Calculated properties

## As4Ga2In3Sb (R3m), P = 4.5 GPa
DFT (r2SCAN) results
remark: without LO-TO splitting
highest zone-center phonon frequency: 270 cm-1

## Cu2In (Cmcm), under biaxial strain of +1% in the (001) plane
hybrid DFT (HSE06) results
remark: without LO-TO splitting
highest zone-center phonon frequency: 206 cm-1

## Al4AsSb3 (P-4m2)
PET-OMAD-S (machine-learned potential) results
remark: without LO-TO splitting
highest zone-center phonon frequency: 342 cm-1

## Pd3Cu (I4/mmm)
DFT (PBEsol) results
remark: without LO-TO splitting
highest zone-center phonon frequency: 234 cm-1